r2SCAN+rVV10 run on NiSb₂ (101) grown on RbIO₃ (11-20) (remark: this method failed a lab check: work of separation) finished: work of interfacial separation = 0.33 J m⁻²
r2SCAN+rVV10 with HSE06 band edges run on Ta₃AlC₂ (0001)/cubic ZrO₂ (111) (remark: this method failed a lab check: a barrier's change between two metals on one substrate) finished: n-SBH = 0.89 eV, p-SBH = 4.10 eV
r2SCAN+rVV10 run on YF₃ (010) grown on TiC (100) (remark: an idealized interface; this method failed its lab check) finished: inverse interface capacitance 1/Ci (ions frozen) = 4.3 m²/F, clamped-ion equivalent oxide thickness change ΔEOT = 1.5 Å
r2SCAN+rVV10 with HSE06 band edges run on P63mc GaN(10-10) on I41/a CaMoO4(101) finished: band offset VBM(GaN) − VBM(CaMoO₄) = 2.02 eV, band offset CBM(GaN) − CBM(CaMoO₄) = 0.40 eV
r2SCAN with hybrid band edges run on a-Ti₀.₉La₀.₁O₁.₉₅/4H-SiC stack (remark: a learned potential made the glass) finished: valence-band offset ΔEv (barrier for holes) = 2.029 eV
r2SCAN+rVV10 run on Ru₅Si₃ (100) grown on Zr₂Ni (101) finished: work of interfacial separation = 4.94 J m⁻², shortest interfacial contact distance = 2.14 Å, V_CPD = 0.99 eV
r2SCAN+rVV10 with HSE06 band edges run on Fm-3m SrS(100) on R-3m RbHoSe2(0001) (remark: 4f levels left out) finished: band offset VBM(SrS) − VBM(RbHoSe₂) = -3.11 eV, band offset CBM(SrS) − CBM(RbHoSe₂) = -2.26 eV
r2SCAN+rVV10 run on K₂O (110) grown on BP (110) finished: work of interfacial separation = 0.99 J m⁻², shortest interfacial contact distance = 1.62 Å, interface dipole (ID) = -4.91 eV